DFT results

compound	symmetry	system	method	remark	result
MgLaSn	P4/nmm	-	PBEsol	-	elastic constant C33 78.24 GPa; elastic constant C44 23.91 GPa; Poisson's ratio (Hill average) 0.276; longitudinal speed of sound in a polycrystal 4.085 km/s; transverse speed of sound in a polycrystal 2.272 km/s; elastic Debye temperature 249.6 K
mixed-valence perovskite CsAuBr3	-	-	PET-OMat-S (machine-learned potential)	-	volume 37 Å³/atom
Pt<sub>5</sub>NiGe<sub>3</sub>	Amm2	-	PET-OMat-S (machine-learned potential)	without LO-TO splitting	top optical phonon 255 cm-1
La<sub>3</sub>B<sub>2</sub>N<sub>4</sub>	-	(100)-cut slab, about 7 Å thick, with Ce for the outermost La	r2SCAN	-	density of states within about 0.2 eV of the Fermi level 0.283 states/eV per atom; spin polarisation near the Fermi level 41.66 %; largest spin moment on one atom 0.682 μB
Nb<sub>5</sub>Mn<sub>4</sub>Ru	P4/mmm	(110)-oriented surface, 6.5 Å film	HSE06	-	theoretical band gap 0.0 eV
Al<sub>2</sub>Te<sub>5</sub>	C2/m	-	rVV10	-	volume 33 Å³/atom
TiIr<sub>2</sub>Al<sub>8</sub>	Immm	Pb incorporated on the Al sublattice (Pb<sub>Al</sub>) (next to 7 Al, 3 Ir and 1 Ti), 6.25% Pb	r2SCAN	doubtful: the average over energy may be far from the value at the Fermi level itself, and can even change the other way	density of states within about 0.4 eV of the Fermi level 0.239 states/eV per atom
Cs<sub>2</sub>MnBr<sub>6</sub>	Fm-3m	-	PBEsol	-	shear modulus (Hill average) 6.34 GPa; Young's modulus (Hill average) 16.04 GPa; elastic constant C11 17.55 GPa; elastic constant C12 8.23 GPa; elastic constant C44 7.80 GPa; largest spin moment on one atom 2.959 μB
Mg<sub>3</sub>Cd<sub>3</sub>Se<sub>5</sub>Te	P3m1	-	r2SCAN+D4	-	theoretical widest gap near the Fermi level 1.036 eV; theoretical gap between filled and empty levels 1.036 eV
Co2Ir3Al5	C2/m	-	PBEsol	-	volume 13 Å³/atom
KCrSeTe	R3m	neutral H interstitial defect (H<sub>i</sub>), 28-atom cell	r2SCAN	-	theoretical widest gap near the Fermi level 0.744 eV; theoretical gap between filled and empty levels 0.744 eV
In<sub>4</sub>GaAs<sub>4</sub>Sb	Cm	(010)-oriented surface, 6.5 Å film	HSE06	-	theoretical smallest direct gap 1.262 eV